Computed values

HSE06 on r²SCAN geometries run on a-InGaZnO4 (cooling rate 3 K/ps), Ga atom (neighbours O at 1.80, 1.82 and 1.83 Å; nearest metal Ga at 2.59 Å; 1.74 Å from the defect) at an O vacancy holding one H (charge 0; as H on metal; the missing O was bonded to 3 Ga; nearest metals Ga at 1.7 Å, Ga at 1.9 Å, Ga at 2.2 Å, Ga at 3.0 Å and Zn at 3.4 Å) (remark: not checked against measurements; a learned potential made the glass; this method's Ga and In couplings were 30 to 70% too small in two measured radicals; the isotropic part lacks core polarization; this form is never the stable one in HSE06) finished: isotropic average Tr(A)/3 of the ⁶⁹Ga hyperfine tensor = 589 MHz, smallest-magnitude principal value of the ⁶⁹Ga hyperfine tensor = 535 MHz, principal value of A(⁶⁹Ga) with the second-largest magnitude = 540 MHz, gallium-69 principal hyperfine parameter A of largest magnitude = 692 MHz
G0W0@ωB97X-D3(BJ)//ωB97X-D3(BJ) run on gaseous GeH2(NMe2), name: (dimethylamido)dihydridogermanium (remark: not checked against measurements) finished: BE of occupied level 1 (levels counted from the highest, degeneracies grouped) = 7.4 eV, BE of occupied level 2 (levels counted from the highest, degeneracies grouped) = 8.8 eV, BE of occupied level 3 (levels counted from the highest, degeneracies grouped) = 9.9 eV, BE of occupied level 4 (levels counted from the highest, degeneracies grouped) = 11.7 eV, BE of occupied level 5 (levels counted from the highest, degeneracies grouped) = 12.1 eV, BE of occupied level 6 (levels counted from the highest, degeneracies grouped) = 12.1 eV
r2SCAN meta-GGA run on vanadium nitride (Fm-3m, cubic), in shear on (001) along [110], other stresses relaxed (remark: in r2SCAN the structure is unstable, or nearly so, even before it's strained; run without spin, though a magnetic state lies lower at the highest stress) finished: elastic strain energy per atom at a shear strain of 21% = 138.6 meV/atom, elastic strain energy per atom at a shear strain of 24.5% = 182.1 meV/atom, elastic strain energy per atom at a shear strain of 28% = 232.2 meV/atom, elastic strain energy per atom at a shear strain of 31.5% = 288.4 meV/atom, elastic strain energy per atom at a shear strain of 35% = 350.4 meV/atom, elastic strain energy per atom at a shear strain of 38.5% = 415.6 meV/atom
rev-vdW-DF2 with HSE06 band edges run on ordered Hf0.5Zr0.5O2 (P21, monoclinic), lead replacing zirconium (Pb_Zr), an ordered alloy, with the pure elements as reservoirs (remark: not checked against measurements) finished: defect formation enthalpy with the Fermi energy at midgap = 8.32 eV, lowest-formation-energy charge state at midgap = -2 e